Simulation summary

* Ge in place of one Si atom 3.5 Å below the Ni-terminated δ-Ni2Si(100) surface, axes b < a < c: rev-vdW-DF2 z(Ge) − z(top atoms of clean surface) -3.48 Å, shift of Ge from its lattice site 0.05 Å, closest germanium–nickel contact distance 2.32 Å, Ge Bader charge 0.21 e, maximum displacement of the host atoms 0.11 Å
* beta-Si3N4, Ta interstitial, charge +2, spin 3/2, about S6 symmetry, nucleus: Ta with 6 N at 2.37 Å, part of the defect and with the most spin: r2SCAN on HSE06 geometries integrated spin magnetization in the atom's Voronoi volume 2.225 electrons
* surface dissociation step O2(ad) → 2 O(ad) on rhodium(111) with a pre-existing oxygen coverage of 9.9 atoms per nm², slab cell with a surface area of 1.01 nm²: RPBE//rev-vdW-DF2 (remark: the layer rearranges into a higher form than its reference, and a lower one may exist; the search may have missed a lower arrangement of the layer; any barrier to entering the layer is left out) transition-state energy referenced to the vapour-phase reactant 1.09 eV
* amorphous HfO2 with 6.7 OH per nm², reaction Hf(NEtMe)4 → HfC12H32N4(H)* (in which the surface's O-H bond parts, with what it took from the surface in brackets; Hf(NEtMe)4 = tetrakis(ethylmethylamido)hafnium) at a full inhibitor layer of bis(dimethylamino)dimethylsilane (bound by SiMe2(NMe2)2 + H* → SiC4H12N* + C2H7N; 1.7 per nm²), 1.19 nm² cell: optB88-vdW//r2SCAN+rVV10 (remark: not checked against measurements; one patch of a glass that a learned potential made) TS energy relative to separated reactants -0.78 eV, activation energy from the adsorbed state 0.55 eV, shift of the transition-state energy by the inhibitor, inhibited less uninhibited surface, each at its best site 0.96 eV
* Cl substituting for Si at the Σ9 (221)[1-10] symmetric tilt grain boundary in fluorite CoSi2, substituting for Si 2.0 Å from the boundary plane, one solute atom per 1.27 nm²: r2SCAN meta-GGA (remark: not checked against measurements) bulk-to-segregation-site energy difference for the solute, substitutional in bulk CoSi2 as reference (negative = exothermic segregation) -0.93 eV
* Zn at the Cu(111)/TiN(111) coincidence interface with N-terminated TiN, interfacial solute density of one atom per 0.66 nm², 4:3 surface cells in coincidence at 30°, TiN side strained by -2.4% and -2.4%: GGA-PBEsol (remark: the same calculation in r2SCAN missed its lab check; an idealized interface, with no sites tried inside the TiN) Rice-Wang embrittlement energy per solute atom, signed negative for embrittlers and positive for cohesion enhancers, solute ending up on the TiN fracture surface -0.64 eV
* bare W(110) versus amorphous Si3N4 with 4.3 NH2 and 4.3 NH per nm², initial uptake of tetrakis(dimethylamido)hafnium after the inhibitor methanesulfonic acid (100 Pa; a layer with a one-molecule gap in each cell wherever it stays), precursor at 10 Pa: transition-state theory on r2SCAN+rVV10 (no better than guessing on published processes) (remark: this method missed its lab check on sticking probabilities; first steps on ideal surfaces, not a film's selectivity; one patch of a glass that a learned potential made; the limits are for a further step that takes 1 s or no time; the slab has a lower form; this approach missed its lab check on selectivity; uptake on Si3N4 is rough; uptake on W(110) is rough) log10 uptake-rate ratio, W(110) over Si3N4, at 150 °C (lower bound) -14.1, log10 uptake-rate ratio, W(110) over Si3N4, at 250 °C (lower bound) -13.7, upper bound of log_10(r_W(110)/r_Si3N4), r = uptake rate, at 150 °C -4.3, upper bound of log_10(r_W(110)/r_Si3N4), r = uptake rate, at 250 °C -3.3
* gas-phase reaction RuO4 + SiH3NHSiH3 → RuO3(N(SiH3)2)(OH), second reactant: a molecular model of an imide bridge; surface modeled: silicon nitride: ωB97X-V (remark: a species has a lower, rearranged form) r_H–N (broken bond, product geometry) 4.03 Å, Mayer bond index for the cleaved H-N bond in the product 0.00, product Ru-N bond length (bond formed by the reaction) 1.94 Å, product Mayer bond order for the newly created Ru–N bond 0.91, product H-O bond length (bond formed by the reaction) 0.97 Å, product Mayer bond order for the newly created H–O bond 0.95
* supported Mo_2 cluster on hydroxylated α-Al2O3(0001) at a bridging-OH density of 15.3 nm⁻², no reaction with the surface: r2SCAN+rVV10 (remark: this method missed its lab check; the flat form isn't level) energy of the heaped or upright form less the flat-lying form -0.26 eV
* pre-reaction complex of the gas-phase ligand exchange Nb(CH3)3Cl2 + SiH2Cl2 → Nb(CH3)2Cl3 + SiH2ClCH3, 2S+1 = 1: PW6B95-D3(BJ)//ωB97X-D3(BJ) (remark: not checked against measurements) H − H(separated reactants) at 298 K -15.7 kJ mol⁻¹
* amorphous SiOₓ with x = 1.5 (modelled as Si44O66), one H2O molecule, at one cell's bottleneck, in a ring of 7 Si and 5 O atoms, centred 2.29 Å from the nearest atom of the undisturbed glass, closest contact H to O 1.67 Å: r2SCAN+rVV10 (remark: the glass is a bond-switching model) site-to-site jump distance across the barrier 2.9 Å, maximum net host-atom displacement Δr_max for the jump 0.3 Å, Em of that single hop from its higher-energy site (coarser settings) 0.05 eV, single-hop migration barrier from the deeper site (coarser settings) 0.72 eV
* a single Ru adatom on two layers of pseudomorphic Cu on Ru(0001): r2SCAN+rVV10 (remark: this method missed its lab check on metal adatoms; the adatom is metastable, as it's lower once it enters or rearranges the surface; the added element's arrangement is assumed) atomic adsorption energy with respect to the isolated atom (negative means binding) -3.746 eV
* interstitial O in amorphous Ga2O3, at a site where it rests at charge 0 as a peroxide ion, with O bonded to Ga at 1.93 Å, Ga at 2.05 Å, and O bonded to Ga at 1.85 Å, Ga at 2.02 Å: HSE06 (relaxed in HSE06) (remark: a learned potential made the glass; not checked against measurements, and a related check on crystals missed; one site in one model) (−1/0) CTL below the CBM 1.45 eV, (−2/−1) CTL below the CBM 2.22 eV, (−2/0) CTL above the VBM 1.86 eV, (−1/0) CTL above the VBM 2.24 eV, (−2/−1) CTL above the VBM 1.48 eV
* fourth transition state in the aqueous cleavage of the Si-O bond of SiF-O at a corner of the cage Si4O6, whose other corners bear H (a cluster model of SiO2) by H3PO4, 3 further explicit waters, etchant at 1 mol/L, associative path; at this point: Si-O breaks: B3LYP-D4/C-PCM Si-O bond distance (bond to the leaving group) 2.336 Å, magnitude of the imaginary frequency ν‡ 78 1/cm
* otherwise H-covered Si0.75Ge0.25(001)-2×1, strained to the lattice of Si (−1.0%), reaction Cl* + H* → HCl(g) (recombinative desorption) at the two atoms of one dimer (Ge-Cl and Ge-H), 2.36 nm² cell: ωB97M-V//r2SCAN+rVV10 with a CCSD(T) cluster correction (remark: not checked against measurements; one random arrangement of the alloy) overall reaction energy, products separated 2.15 eV, surface reaction energy excluding product desorption 1.90 eV, desorption energy E_des (gaseous product) 0.25 eV
* a-InGaO (In:Ga = 1:1), O atom (bonded to 2 In and 1 Ga; 3.15 Å from the defect) at an O vacancy (charge +2; the missing O was bonded to 2 In and 1 Ga; nearest metals In at 2.1 Å, In at 2.4 Å, Ga at 2.6 Å, Ga at 3.6 Å and In at 3.7 Å): LAK on r2SCAN geometries (remark: such values missed their lab check; a learned potential made the glass; includes a lasting rearrangement of the glass) ¹⁷O quadrupolar coupling constant C_Q 4.99 MHz
* SiH2(NMe2)2 adsorbed on bare Si(100), with buckled dimers (p(2×2)), adsorbed without dissociation, 0.85/nm²: r2SCAN+rVV10 (remark: partly dissociated, with a bond stretched by over 18%) deformation energy of the surface 1.03 eV, deformation energy of the adsorbate 4.87 eV, interaction energy (E_int) of the distorted fragments, adsorbate and surface -8.56 eV, dispersion component of the adsorption energy from the nonlocal correlation functional -0.58 eV
* gas-phase ion-pair formation e⁻ + dmap → (CH3)2NCH2CHO⁺ + CH3⁻ + e⁻, parent molecule: 1-dimethylamino-2-propoxyl radical: PBE0-D3(BJ)//ωB97X-D3(BJ) (remark: not checked against measurements) thermochemical threshold at 0 K 8.38 eV
* otherwise clean Si(001)-2×1, with one P atom in the nearest like top site that isn't bonded to the site, reaction SiH2Cl* → SiH2* + Cl* (decomposition of an adsorbed fragment; the group's Cl moves to a surface Si atom that is three or more bonds from its site, and its Si atom bonds to a surface Si atom that is two bonds from its site) at the two atoms of one dimer (Si-SiH2Cl and Si-Cl), 2.36 nm² cell: r2SCAN+rVV10 (remark: a state with two lone dangling bonds may have a lower, spin-polarized form; its electronic state is in doubt) zero-point energy correction to the reaction energy 0.00 eV
* gas-phase reaction Ir(Me-amd)(chd) + H2 → IrH(chd) + HMe-amd, Me-amd: N,N'-dimethylacetamidinato, chd: 1,3-cyclohexadiene: ωB97M(2)//PBE0-D3(BJ) (remark: not checked against measurements; the saddle lies below the separated products; oxidative addition wasn't searched) ΔH^‡ at 298 K for one step, referenced to isolated reactants 57.7 kJ mol⁻¹
* gas-phase EI fragmentation pathway TaCl4(NSi2H6) + e⁻ → [TaCl4]⁺ + NSi2H6 + 2e⁻: ωB97M-V//ωB97X-D3(BJ) (remark: not checked against measurements) thermochemical threshold at 0 K 11.08 eV
* (101) surface of α-cristobalite SiO2 with a single-silanol density of 4.9 nm⁻², O atom (in CHCl2HfO2; bonded to C and Hf; one of 2 alike) of the adsorbed product of the step O-HfCl3* + HCOOH → O-HfCl2(O2CH)* + HCl (earlier: HfCl4 binds at O-H and loses Cl as HCl), 0.61 nm⁻² coverage: HSE06 ΔSCF on r2SCAN+rVV10 geometries (remark: its lab check passed, but had no case like this; the product may have lower forms) O 1s BE (vs. E_vac of the adsorbate-free surface, one-point calibration to experiment) 538.55 eV, ΔEB(O 1s) relative to the substrate line 0.59 eV
* Al (132) surface [Fm-3m, No. 225], unreconstructed (111) vicinal: GGA-PBEsol (remark: not checked against measurements) surface energy per unit area 1.16 J/m^2; vs expt.: Al (Fm-3m): mean surface energy 0.98 J/m²
* tungsten (110) surface, bare before adsorption, with 10.6 × 10¹⁴ O atoms/cm² adsorbed, reaction O(g) → O(surface), 0.85 nm² slab cell: rev-vdW-DF2//r2SCAN+rVV10 (remark: r2SCAN+rVV10 missed its lab check) coverage-averaged reaction energy, 0 → this coverage -7.29 eV